Calculated properties

r2SCAN+rVV10 gives the HBr/Si0.5Ge0.5(100) adsorption system, clean p(2×2) substrate with buckled dimers (non-dissociative adsorption, θ = 0.82 nm⁻²) (remark: one random arrangement of the alloy; at best metastable, as a reacted form is lower in r2SCAN+rVV10) a shortest H-Ge bond length between adsorbate and surface of 2.14 Å and a largest change in bromine-hydrogen bond length on adsorption of 0.081 Å.

r2SCAN+rVV10 predicts that atomic H adsorbed on bare Ge(100), with buckled dimers (p(2×2)) (coverage 0.78 per nm²) has a shortest H-Ge bond length between adsorbate and surface of 1.54 Å.